formula  space group  functional  enthalpy of formation [eV atom⁻¹]
Ho₂CoGe₂  C2/m  DFT-PBE  -0.75